First-principles data

Crystal, Symmetry, System, Method, Remark, Result
V_As+2H defect near the interface of Al2O3 on GaAs(001) with an Ga-terminated surface, -, "interface 1 (cation-terminated upper (001) face of GaAs under Al2O3), 1.7 Å into GaAs", HSE, one site in one model, total spin moment in charge state +1 0.00 μ_B
monoclinic HfO2, P21/c, "Ca on Hf's site next to W on Hf's site, charge +1, spin 1/2, about C1 symmetry, nucleus: Ca with 7 O at 2.22 to 2.43 Å, part of the defect, 2.27 Å from the atom with the most spin", HSE, this charge is never the stable one, quadrupole coupling constant e²qQ/h of ⁴³Ca -1.73 MHz; EFG asymmetry parameter η 0.68; ∫(ρ↑ − ρ↓) dV over the atom's Voronoi cell 0.000 electrons; d contribution to the site's PAW-sphere spin magnetisation -0.001 electrons
"Zn,Mo co-doped antipolar orthorhombic Pbca ZrO2 with 3.12% Zn and 3.12% Mo on the cation sites", -, "unstressed, disorder represented by a single Zr30ZnMoO64 quasirandom cell", r²SCAN+rVV10, -, effective coordination number around O 3.4; average bond length of O 2.134 Å
wurtzite GaN, "P63mc, hexagonal", "defect pair of silicon on the gallium site and interstitial nitrogen, charge +1, spin 1/2, about Cs symmetry, nucleus: Ga with 4 N at 1.90 to 1.92 Å, 1.9 Å from the atom with the most spin, mean of 2 alike", r²SCAN on HSE06 geometries, -, nuclear quadrupole coupling constant (NQCC) of gallium-69 19.3 MHz; ∫(ρ↑ − ρ↓) dV over the atom's Voronoi cell -0.006 electrons
pristine (001) facet of C54-type TiSi2, -, "surface Si atom (bonded to 4 Ti and 3 Si, and to N of the adsorbate; 0.1 Å below the adsorbate-free surface's top heavy atom) beside intact adsorbed NH, adsorbed at a surface density of 0.64 × 10¹⁴ per cm²", RPBE ΔSCF on r²SCAN+rVV10 geometries, "its lab check passed, but had no case like this; the thin slab distorts; the surface is metastable, as it has a lower form", Si 2p3/2 core-level binding energy relative to EF (calibrated against one experimental peak) 99.88 eV; Si 2p3/2 binding energy shift relative to the substrate peak 0.80 eV
amorphous Ru65W35, -, "melt-quenched, atoms at rest", LDA + Kubo-Greenwood on PBEsol geometries, the same calculation in r2SCAN missed its lab check on glasses; a learned potential made the glass, residual dc resistivity 111 μΩ·cm
decomposition of surface-bound CH3CH2I to surface-bound CH2CH2I and H on Ir(111) with 7.8 coadsorbed CO per nm², -, 1.03 nm² surface supercell, harmonic transition-state theory on RPBE//rev-vdW-DF2, "the barrier may be too high, as the path starts above the reactants' lowest state; the layer rearranges into a higher form than its reference, and a lower one may exist", log10 of the unblocked reaction probability per gas-surface encounter at 300 °C (no blocking by the layer) -30.6
Zn_Al defect near the interface between amorphous Al2O3 and the amorphous InGaZnO4 beneath it, -, "interface 2, depth 4.9 Å into a-Al2O3, 5 oxygen neighbors", HSE, one site in one model; involves a charge at which the stack's own anions bond to each other; this method missed its lab check, effective Hubbard correlation energy U of the defect at charge 0 0.15 eV